DFT results

formula, symmetry, theory, computed band gap [eV]
BiZnBaSb, #139, r²SCAN, 0.00